First-principles data

Task: estimate the r²SCAN result for Li2PbRh2O6 [C2/m].
Answer: avg. Bader charge (Li) 0.91 e, avg. Bader charge (Pb) 1.93 e, avg. Bader charge (Rh) 1.32 e and avg. Bader charge (O) -1.07 e

Q: What does r2SCAN+rVV10 give for monoclinic C6H8Cl2N2Pt [P2/c]?
A: The m_e* at 4° from the (100) plane normal is 0.76 m_0, the electron effective mass along b is 4.8 m_0 and the m_e* at 4° from c is 6.5 m_0.

Task: estimate the r²SCAN result for La2ZnO2 [I4/mmm].
Answer: elastic tensor component C11 114 GPa, elastic tensor component C12 42.7 GPa, elastic tensor component C13 34.1 GPa, elastic tensor component C33 76.7 GPa, elastic tensor component C44 8.8 GPa and elastic tensor component C66 56.6 GPa

Q: What does HSE give for monoclinic potassium gadolinium fluoride K3GdF6 [P2_1/c]?
A: The theoretical electronic band gap is 8.34 eV.

Q: What does r2SCAN+rVV10 give for orthorhombic CsKAs2P [Fmmm]?
A: The Cs 5p PDOS per atom integrated over occupied states is 6.0, the normalized first moment of the occupied Cs 5p projected density of states about the VBM is -9.71 eV, the K 3p PDOS per atom integrated over occupied states is 6.0, the normalized first moment of the occupied K 3p projected density of states about the VBM is -14.71 eV, the As 4s PDOS per atom integrated over occupied states is 1.7 and the normalized first moment of the occupied As 4s projected density of states about the VBM is -10.91 eV.

Task: estimate the r²SCAN result for orthorhombic GeB3 [Imma].
Answer: pressure coefficient of the band gap dE_g/dP -0.1 meV/GPa, theoretical ∂E_g/∂(ln V) 0.02 eV, theoretical volume deformation potential of the minimum direct band gap -0.02 eV and bulk modulus (K) 152 GPa

Task: estimate the r2SCAN+rVV10 result for monoclinic BiMnSe2I [C2/m].
Answer: mean Bader basin volume V_Bader of Bi 25.0 Å^3, mean Bader basin volume V_Bader of Mn 12.9 Å^3, mean Bader basin volume V_Bader of Se 29.7 Å^3 and mean Bader basin volume V_Bader of I 39.5 Å^3

Task: estimate the r2SCAN + SOC result for K2PO3F [Pnma].
Answer: hole-band spin splitting 0.00 meV, valence-band linear Rashba/Dresselhaus spin-splitting coefficient 0.00 eV Å, SOC-induced conduction-band spin splitting 0.00 meV and conduction-band spin-splitting coefficient α 0.00 eV Å

Task: estimate the r²SCAN result for tetragonal intermetallic VGaAl2 [I4/mmm].
Answer: ħω_p (intraband, unscreened) 1.59 eV, minimum unscreened ħω_p over polarizations 1.29 eV, first (lowest) plasmon energy 17.39 eV, solar absorptance of an opaque sample 47 %, light transmittance τ_v of a 10 nm layer 13 % and hyperbolic bandwidth 0.00 eV

Q: What does r²SCAN give for TlYbS2 [R-3m]?
A: The Pugh ratio (K/G) is 1.78, the longitudinal elastic wave velocity (v_l) is 3.42 km s⁻¹, the shear sound velocity is 1.94 km s⁻¹, the average speed of sound is 2.16 km s⁻¹, the Debye temp. is 219 K and the minimum lattice thermal conductivity is 0.47 W m⁻¹ K⁻¹.

Task: estimate the r²SCAN result for monoclinic CsVO(SO4)2 [P2_1/c].
Answer: elastic tensor component C11 35.8 GPa, elastic tensor component C12 9.8 GPa, elastic tensor component C13 16.7 GPa, elastic tensor component C22 46.3 GPa, elastic tensor component C23 20.8 GPa and elastic tensor component C33 49.5 GPa

Task: estimate the r²SCAN result for tetragonal platinum zinc bismuth phosphide Pt7ZnBi2P2 [I4/mmm].
Answer: mean Bader basin volume V_Bader of Pt 19.6 Å^3, mean Bader basin volume V_Bader of Zn 10.2 Å^3, mean Bader basin volume V_Bader of Bi 23.6 Å^3 and mean Bader basin volume V_Bader of P 14.8 Å^3